DFT results

We ran r2SCAN meta-GGA on LaTaO4 (lanthanum tantalate) [Pna2_1, #33] and found that its magnetization M is 0.00 μB/atom. We ran r2SCAN meta-GGA on Mn2Ni8Ga4AlSi [R-3m] and found that its magnetization M is 0.00 μB/atom. We ran r²SCAN+rVV10 on CaMg2Sn2 [P-3m1, #164] and found that its magnetization M is 0.00 μB/atom. When ZnGeSe3 [I-42d, #122] is calculated with r²SCAN+rVV10, the magnetization M is 0.00 μB/atom. We ran DFT (PBEsol) on MgCuGe [P4/nmm, #129] and found that its magnetization M is 0.00 μB/atom. We ran r²SCAN+rVV10 on Ca7Bi3O2 [Cmmm, #65] and found that its magnetization M is 0.00 μB/atom. We ran r2SCAN meta-GGA on KVO3 (potassium metavanadate) [Pma2, #28] and found that its magnetization M is 0.00 μB/atom. When La2Rh3PdGe4 [P-4m2, #115] is calculated with r2SCAN meta-GGA, the magnetization M is 0.00 μB/atom. When Na2W2O5N [P4/mmm] is calculated with r2SCAN meta-GGA, the magnetization M is 0.00 μB/atom. When ZnInAl2As3Se [R3m] is calculated with HSE06 hybrid DFT, the magnetization M is 0.00 μB/atom. We ran r2SCAN meta-GGA on Mg3H4O [P3m1, #156] and found that its magnetization M is 0.00 μB/atom. When Sr3SnS4 [R-3m] is calculated with r2SCAN meta-GGA, the magnetization M is 0.00 μB/atom.